YBiSe in P4/nmm, (100) surface, 8.4 Å film by AM05 (remark: doubtful: it includes the strain energy of another functional's geometry) => surface energy 0.43 J/m^2